1. GaCo2BaAs [No. 67], ferromagnetic: PBEsol magnetic moment 0.0 μB per atom
2. ZnMnIn2F6 [No. 225]: r2SCAN magnetic moment 0.5 μB per atom
3. SrCuCl4 [I4/mcm]: r2SCANh magnetic moment 0.2 μB per atom
4. Fe7Al [Fm-3m]: v2-sregTM magnetic moment 2.1 μB per atom